Simulation summary

pristine GaAs (110) facet, surface As atom (bonded to 3 Ga, and to Si of the adsorbate; 0.4 Å below the adsorbate-free surface's top heavy atom) beside reacted Si2Cl6 (split into Cl5Si2 (on As) and Cl (on Ga)), adsorbed at an areal density of 0.74/nm²
functional: HSE06 ΔSCF on r2SCAN+rVV10 geometries
remark: its lab check passed, but had no case like this; other products may be lower
XPS chemical shift of As 3d5/2 from the substrate component: 0.53 eV